DFT results

compound	system	functional	A_iso(¹³C) [MHz]	dipolar ¹³C hyperfine coupling constant T (A∥ = a_iso + 2T) [MHz]	net spin within the atom's Voronoi cell [electrons]
diamond (C)	defect pair of a lattice vacancy and an interstitial hydrogen atom, charge -1, spin 1, about C3v symmetry, nucleus: C with 4 C at 1.49 to 1.55 Å, 1.49 Å from the atom with the most spin, mean of 3 alike	DD-PBE0 on HSE06 geometries	-9.20	0.65	-0.006
4H-SiC	defect pair of a fluorine-for-carbon substitution and a silicon monovacancy, 4H polytype, charge -2, spin 1/2, on the hexagonal site of Si and the quasi-cubic site of C, about C1 symmetry, nucleus: C with 3 Si at 1.78 to 1.79 Å, 3.35 Å from the atom with the most spin	PBEsol on HSE06 geometries	29.5	10.1	0.116